Calculated properties

Formula	Space group	System	Method	Result
Co$_{3}$Ir	C2/m	(100) facet, slab: large	DFT-r2SCAN	adsorption energy of O by r2SCAN -0.70 eV
Ni$_{43}$Au$_{14}$Al$_{2}$	P-3	(0001) facet	DFT-r2SCAN	adsorption energy of O by r2SCAN 0.72 eV; adsorption energy of OOH by r2SCAN 3.14 eV; adsorption energy of O less that of OOH by r2SCAN -2.41 eV
Sr$_{2}$Pd$_{2}$Au$_{15}$	R-3m	-	DFT-r2SCAN	adsorption energy of O by r2SCAN 1.40 eV; adsorption energy of OOH by r2SCAN 3.16 eV; adsorption energy of O less that of OOH by r2SCAN -1.76 eV
NiPd	R-3m	(0001) surface, slab: large	DFT-r2SCAN	adsorption energy of O by r2SCAN 1.97 eV
MnGe	P6$_{3}$/mmc	(10-10) facet, slab: large	DFT-r2SCAN	adsorption energy of O by r2SCAN 0.11 eV
Co2Ni8Pt5	C2/m	(001) surface, slab: large	DFT-r2SCAN	adsorption energy of O by r2SCAN 1.39 eV
Co3IrPd4	P4mm	(001) surface, slab: large	DFT-r2SCAN	adsorption energy of O by r2SCAN 1.20 eV
AgTeS	P2$_{1}$3	(100) facet, slab: large	DFT-r2SCAN	adsorption energy of O by r2SCAN 1.60 eV; adsorption energy of OH by r2SCAN 0.71 eV; adsorption energy of O less that of OH by r2SCAN 0.89 eV